DFT results

crystal; symmetry; theory; result
WMo2Te6; P-6m2; r²SCAN+rVV10; "ab-plane hole mass 0.80 m_0; mh* (∥ c) 45 m_0"
K2Na2CeS4; C2/m; r²SCAN+rVV10; "hole effective mass along the b axis 2.3 m_0; mh* (5° from c*) 2.5 m_0; valence-band hole effective mass at an angle of 5° to a 24 m_0"
Cs₃InBr₆; P4₂/m; r²SCAN+rVV10; "ab-plane hole mass 6.7 m_0; mh* (∥ c) 7.4 m_0"
Bi₃TaO₇; P1̄; DFT-r2SCAN; "effective mass of holes in a direction inclined at 23° to [110] 0.68 m_0; effective mass of holes in a direction inclined at 17° to [011] 1.6 m_0; effective mass of holes in a direction inclined at 19° to [11̄1] 2.4 m_0"
KMnHP₃O₁₀; P1̄; r²SCAN+U; "effective mass of holes in a direction inclined at 3° to [11̄1̄] 2.3 m_0; effective mass of holes in a direction inclined at 4° to [11̄1] 6.1 m_0"
Cu₂HgSiSe₄; Pmn2₁; DFT-r2SCAN; "hole effective mass along [100] 0.44 m_0; hole effective mass along the b axis 1.5 m_0; mh* (∥ c) 1.6 m_0"
Ca2SnSe4; Cmmm; r²SCAN+rVV10; "mh* (∥ c) 0.27 m_0; hole effective mass along [100] 1.2 m_0; hole effective mass along the b axis 1.8 m_0"
Bi₂O₃; P3̄m1; DFT-r2SCAN; "ab-plane hole mass 1.0 m_0; mh* (∥ c) 1.1 m_0"
Cs2K3NpO6; C2/m; DFT-r2SCAN; "hole effective mass along the b axis 4.0 m_0; hole mass 5° off the bc-plane normal 6.0 m_0; hole effective mass mh* at 5° from [001] 17 m_0"
Cs₂YScSe₄; P3̄m1; r²SCAN+rVV10; "ab-plane hole mass 0.58 m_0; mh* (∥ c) 34 m_0"
Np₂H₂Br₃Cl; P3m1; r²SCAN+rVV10; ab-plane hole mass 26 m_0
Cs₃NaAg₂As₂; Pm; r²SCAN+rVV10; "mh* (4° from c*) 2.8 m_0; hole effective mass along the b axis 3.2 m_0; valence-band hole effective mass at an angle of 4° to a 7.4 m_0"